First-principles data

compound, space group, system, theory, remark, result
otherwise clean Ge(001)-2×1 with an in-plane strain of +1.5%, -, "reaction SiH2* → SiH* + H* (decomposition of an adsorbed fragment; the group's H moves to a surface Ge atom that is bonded to its site) bridging neighbouring atoms of two dimers in one row (Ge and Ge), surface supercell of 2.64 nm²", transition-state theory on r2SCAN+rVV10, "this method missed its lab check on barriers; a state with two lone dangling bonds may have a lower, spin-polarized form", base-10 logarithm of the barrier-crossing rate constant in s⁻¹ at 300 °C 4.7; base-10 logarithm of the barrier-crossing rate constant in s⁻¹ at 400 °C 6.0; base-10 logarithm of the barrier-crossing rate constant in s⁻¹ at 500 °C 6.9
bixbyite In2O3, Ia-3, "Pb on In's site, charge +1, on the In site with 6 O at 2.13 to 2.23 Å", r2SCAN, such values missed their lab check, average change in oxygen 1s binding energy from its perfect-crystal value for 2 atoms 2.1 Å from the defect center (initial-state approximation) 0.85 eV; average change in oxygen 1s binding energy from its perfect-crystal value for 4 atoms 2.2 Å from the defect center (initial-state approximation) 0.80 eV; average change in oxygen 1s binding energy from its perfect-crystal value for 2 atoms 3.8 Å from the defect center (initial-state approximation) 0.35 eV
gas-phase silylation Ni(tmeda)Cl2 + Si2H6 → Ni(tmeda)(SiH3)Cl + SiH3Cl, -, tmeda: tetramethylethylenediamine, ωB97X-D3(BJ), -, "r(Ni–Cl) of the reacting bond in the first reactant 2.21 Å; MBO(Ni–Cl) for the reacting bond in the first reactant 0.83; Hirshfeld stockholder charge of the first reactant's nickel atom 0.28 e; r_Si–Si (reacting bond, reactant 2) 2.33 Å; Mayer bond order for the Si-Si bond of the second reactant that undergoes reaction 0.95; net atomic charge of the reacting Si in reactant 2 by Hirshfeld partitioning 0.2 e"
an O vacancy with added NH near the interface of amorphous Al2O3 on amorphous InGaZnO4, -, 1.5 Å into the amorphous InGaZnO4 from interface 1, HSE06, one site in one model, "total spin magnetic moment (q = +1) 1 μB; largest Hirshfeld atomic magnetic moment, on N, in charge state +1 0.73 μB"
"H loss from cyclo[C(CH₂CH₃)(O)CHCHCHCHCH]* to the surface, giving cyclo[C(CH₂CH₃)(O)CCHCHCHCH]* + H*, on Mo(321)", -, -, optB88-vdW//rev-vdW-DF2, not checked against measurements, ΔE of reaction with adsorbates at infinite separation -0.26 eV
the reaction CH2NH2* → CH2NH* + H* on Si-terminated PtSi(011) (axes b < a < c), -, -, harmonic transition-state theory on r2SCAN+rVV10//rev-vdW-DF2, the same calculation in rev-vdW-DF2 missed its lab check on barriers, "200 °C forward rate constant, log10(k/s⁻¹) 4.2; 300 °C forward rate constant, log10(k/s⁻¹) 5.7; 400 °C forward rate constant, log10(k/s⁻¹) 6.7; log10 of the reverse reaction rate per site in s⁻¹ at unit coverages and 300 °C -0.8"
amorphous indium gallium zinc oxide with an atomic ratio of In:Ga:Zn = 1:3:6, -, "O atom (bonded to 1 In and 3 Zn; 3.40 Å from the defect) at an O vacancy holding one H (charge +1; as H on metal; the missing O was bonded to 1 In, 1 Ga and 2 Zn; nearest metals Ga at 1.9 Å, Zn at 2.0 Å, Zn at 2.4 Å, In at 2.8 Å and Zn at 3.6 Å)", r2SCAN, "not checked against measurements; a learned potential made the glass; without the cell's charged background, about 0.2 eV higher per unit of positive charge; with the core hole its sign may differ", initial-state O 1s core-level shift (CLS) from the mean O binding energy in the defect-free film 0.61 eV; initial-state O 1s core-level binding energy shift relative to the same atom in the defect-free structure 0.14 eV
rutile TiO₂ supercell (8 formula units) with 6 Hf substituting for Ti, -, "space group Cm, single quasi-random configuration, relaxed stress-free cell, referred to ideal rutile axes with a ≤ b", LDA, not checked against measurements; undoped rutile TiO2 comes out much too soft; includes local shifts around the defects, average polar displacement of Ti along a 0.078 Å; b component of the average Ti polar displacement 0.078 Å; mean polar off-centring of titanium along the c axis 0.004 Å
polar Pca2₁ phase of HfO₂ with 6.25 cat.% Ce, -, "(001) film with ε_xx = ε_yy = 0% in the film plane, one Hf₃₀Ce₂O₆₄ SQS supercell, all polar units switched together via the tetragonal phase", PBEsol, the same calculation in r2SCAN+rVV10 missed its lab check; real films switch at far lower fields, "intrinsic E_c from the steepest slope of the path (forward) 15.3 MV/cm; backward-switching intrinsic E_c, from the steepest gradient of the energy–polarization path 14.8 MV/cm"
gas-phase ion-pair dissociation e⁻ + TaH₅ → TaH₄⁺ + H⁻ + e⁻, -, -, ωB97M-V//ωB97X-D3(BJ), not checked against measurements, 0 K thermochemical threshold energy 9.76 eV
[Si(C₆H₅O₂)(OH)₃]⁰(aq), -, "tetrahedral, singlet, ligand bound by 1 phenolic O, protonated at phenolic O; ligand, in any protonation state: catecholate", ωB97M-V/SMD//B3LYP-D4 with no outer waters, -, "HOMO eigenvalue -8.498 eV; LUMO energy level (E_LUMO, potentially a diffuse state) 0.667 eV; continuum solvation energy -75.9 kJ/mol; magnitude of the dipole moment 6.93 D"
"an extra Al atom in amorphous SiO2 of ordinary density, built by bond switching", -, "charge +1, mean over cells' lowest sites", r2SCAN, the glass is a bond-switching model, Bader charge of Al 2.59 e; N↑ − N↓ 0 μB
GaF₃(011̄2) slab at its fivefold-coordinated site, -, "ligand transfer F* + SiCl4 → Cl* + SiFCl3, which hands Cl to a top Ga atom (originally bonded to 5 F), cell area 2.01 nm²", HSE06-D3(BJ)//r2SCAN+rVV10, not checked against measurements, "energy of adsorption before the reaction step (negative if bound) -0.64 eV; overall reaction energy, separated reactants to separated products -0.53 eV; energy of the adsorbed products relative to the separated reactants, before desorption -0.92 eV; desorption energy (E_des) of the gas-phase product 0.39 eV"
pristine W(110), -, "reaction Zr(NMe2)4 → C8H23N4Zr* + H* (by C-H scission; Zr(NMe2)4 = tetrakis(dimethylamido)zirconium) at a full inhibitor layer of bis(dimethylamino)dimethylsilane (bound by SiMe2(NMe2)2 → SiC4H12N* + C2H6N*; 1.3 per nm²), supercell area of 1.48 nm²", rev-vdW-DF2//r2SCAN+rVV10, not checked against measurements, "E_TS − E(separated reactants) 0.93 eV; E_a from the adsorbed state 1.60 eV; transition-state energy difference between the inhibited and uninhibited surfaces (inhibited − uninhibited, each at its best site) 4.14 eV"
adsorbed HN(CH₃)₂ on Si-terminated NiSi₂(111), -, -, rev-vdW-DF2, -, "ΔZPVE on adsorption 0.08 eV; q_Bader(ads) -0.01 e; ΔWF on adsorption, 1.15 nm² per adsorbate -1.12 eV; highest-frequency harmonic mode of the adsorbate 3271 1/cm"
O in hcp Ti at the symmetric tilt grain boundary with boundary plane (101̄2) and rotation axis [12̄10], -, 0.81 nm² per solute atom, PBEsol, only its sign in r2SCAN was checked against measurements; the host has moments that may be an artifact, "solute-induced change in the work of separation per solute atom in the Rice-Wang model, lowest-energy site on either fracture surface (negative = embrittling) -0.07 eV"